{"formula": "cubic Li3Bi", "sg": "Fm-3m, cubic", "xc": "DFT (PBEsol)", "calculated density [g/cm^3]": 5.133, "average distance from each atom to its closest neighbor [Å]": 2.890, "unit-cell edge length a [Å]": 6.675, "average of the 8 shortest interatomic distances from the Bi site [Å]": 2.890, "observed": "density 4.98 g/cm³ (cubic), a = 6.721 Å (cubic BiF3 type)"}
{"formula": "monoclinic titanium palladium silicide (Ti3PdSi4)", "sg": "Pm, monoclinic", "xc": "DFT (PBEsol)", "calculated density [g/cm^3]": 5.163, "average distance from each atom to its closest neighbor [Å]": 2.462, "unit-cell edge length a [Å]": 4.934, "lattice constant b [Å]": 3.674, "c [Å]": 6.429, "conventional-cell β [deg]": 90.48}
{"formula": "Sr2AlBiO6", "sg": "Fm-3m", "xc": "DFT (PBEsol)", "calculated density [g/cm^3]": 6.711, "average distance from each atom to its closest neighbor [Å]": 2.101, "unit-cell edge length a [Å]": 7.947, "average of the 6 shortest interatomic distances from the Al site [Å]": 1.903}
{"formula": "rhombohedral calcium aluminum zirconium oxide (CaAl2ZrO6)", "sg": "R32, rhombohedral", "xc": "DFT (PBE)", "calculated density [g/cm^3]": 4.615, "average distance from each atom to its closest neighbor [Å]": 1.951, "unit-cell edge length a [Å]": 5.254, "c [Å]": 12.70, "average of the 3 shortest interatomic distances from the Ca site [Å]": 2.251}